Calculated properties

With r2SCAN molecular dynamics, we obtain for one impact of a neutral 25 eV Br atom on Br-passivated 2×1 Si(100) surface with each dimer atom capped by a single Br (incident along the surface normal, aim point 0.1 Å from the topmost Si, trajectory 0.77 Å from Br (2.1 Å above the top) and 0.10 Å from a top Si, T = 0 K, at peak force on the projectile) (remark: one trajectory, not a mean) a force on the incident particle of 41.8 eV/Å, a separation between the projectile and its nearest Br neighbour of 1.67 Å, a depth of the incident particle beneath the highest host atom (negative when above) of -3.38 Å and a projectile KE of 10.57 eV.
With r2SCAN molecular dynamics, we obtain for one impact of a neutral 50 eV Ar atom on a-SiO2 with 2.1 OSiMe3 nm⁻² and 2.1 OH nm⁻² (normal incidence, impact parameter 1.65 Å to H (1.5 Å above the top) and 0.92 Å to O (1.2 Å below the top), slab at 0 K, at the instant of peak force on the projectile) (remark: one trajectory, not a mean; a learned potential made the glass) a force on the incident particle of 30.7 eV/Å and a separation between the projectile and its nearest O neighbour of 1.58 Å.